Computed values

Within SevenNet-0 (machine-learned potential), tetragonal hafnium titanate (HfTiO4) (space group I-4m2) (at 10 GPa) is found to have a lowest optical phonon at the zone centre (negative if imaginary) of -73.20 cm⁻¹.
Within DFT-PBEsol, tetragonal InScN2 (space group P4/mmm) (+3% uniaxial strain along [001]) is found to have a mean transverse strain of -0.745 %.